Computed values

crystal  symmetry  system  functional  closest Cl-V contact [Å]  closest Cl-N contact [Å]  d(Cl–V_N) with the vacancy at the nearest ideal N site [Å]
vanadium nitride (VN)  P-6m2  Cl in an interstitial position (Cl_i), most stable configuration, Cl on the site of a displaced N atom, 6 V and 9 N neighboring Cl, host N left off lattice positions  DFT-r2SCAN  2.20  2.68  0.03